Calculated properties

We ran r²SCAN+rVV10 on the ligand transfer F* + TiCl4 → Cl* + TiFCl3, which hands Cl to a top Zn atom (originally bonded to 5 F) on (110) surface of ZnF2 (1.65 nm^2 surface supercell) and found that its length of the Cl–Zn bond formed in the reaction, in the product geometry is 2.29 Å. When the ligand transfer O* + SOCl2 → O-SOCl* + Cl*, which hands Cl to a top Zn atom (originally bonded to 3 O) on clean wurtzite ZnO(10-10) surface (1.34 nm^2 surface supercell) is calculated with r²SCAN+rVV10, the length of the Cl–Zn bond formed in the reaction, in the product geometry is 2.27 Å and the length of the S–O bond formed in the reaction, in the product geometry is 1.55 Å.